DFT results

At the r²SCAN level, C2 Hf4 S1 Si1 [P-6m2] shows a R at λ = 450 nm of 45 %, a R at λ = 550 nm of 51 %, a R at λ = 633 nm of 54 % and a R at λ = 650 nm of 56 %. At the r²SCAN level, Al2 S1 Zr4 [C2/m] shows a R at λ = 450 nm of 47 %, a R at λ = 550 nm of 49 %, a R at λ = 633 nm of 51 % and a R at λ = 650 nm of 51 %. According to r²SCAN, CaAuZn2Sn [I4mm] has a R at λ = 450 nm of 57 %, a R at λ = 550 nm of 55 %, a R at λ = 633 nm of 55 % and a R at λ = 650 nm of 53 %. According to r²SCAN, MgZr2Rh3 [P4/mmm] has a R at λ = 450 nm of 41 %, a R at λ = 550 nm of 41 %, a R at λ = 633 nm of 49 % and a R at λ = 650 nm of 50 %.